The (11-21) face of Al<sub>3</sub>BC<sub>3</sub> in P-3c1 was studied in r2SCAN, where its surface energy equals 1.95 J/m^2.
The (101) surface of WPtSi4 in Cmce was studied in r2SCAN, where its surface energy equals 1.14 J/m^2.
The (105) face of Be<sub>4</sub>Si<sub>3</sub>C<sub>5</sub> in I-4m2 was studied in r2SCAN (remark: may be polar), where its surface energy equals 2.83 J/m^2.
The (110) face of Y<sub>5</sub>Ir<sub>4</sub>Ge<sub>10</sub> in P4/mbm was studied in r2SCAN, where its surface energy equals 1.29 J/m^2.